NbZr2Ge2(111) slab (#127); DFT-r2SCAN; E_vac − EF: 4.11 eV
La2FeO4 (I4/mmm); DFT-r2SCAN; shear elastic modulus: 61 GPa; Young modulus: 159 GPa
Be4Pt2Ni3 (#139), neutral Pt vacancy (V_Pt), at the Pt-rich extreme; DFT-r2SCAN; formation energy: 1.74 eV
MnZn8Hg7Se8S8 (#160); r2SCAN+rVV10; theoretical band gap Eg: 0.74 eV
Ti24Nb2O53 (C2); r2SCAN+U; relative mass loss Δm/m0 for the first O2 release step: 0.2 %
Pt11Ge6 (#38); DFT-PBEsol; ρ_calc: 15.96 g/cc; decomposition energy ΔEd (compound minus competing phases): 37 meV atom⁻¹; electronic density of states at the Fermi level N(EF): 0.21 per eV per atom
BN (#186); DFT-HSE06; theoretical band gap Eg: 6.94 eV [measured: BN (hexagonal, P63/mmc): band gap 5.96 eV (indirect)]
Al20Zn7Mo9 (#69); OFR2; magnetic moment per atom: 0.00 Bohr magnetons per atom
Ni4GaGe (Pmn21), (103) surface, no spin; DFT-r2SCAN; specific surface energy: 1.68 J m⁻²
Ga2Mo3C (#213); DFT-r2SCAN; cell volume per atom: 13.3 Å³/atom
ordered CdSn0.5Si0.5As2 (#82); r2SCAN+rVV10; magnetic moment per atom: 0.00 Bohr magnetons per atom
CaHg2Cd2O4(OH)Cl (P63mc); HSE06+D3; theoretical Eg^dir: 2.17 eV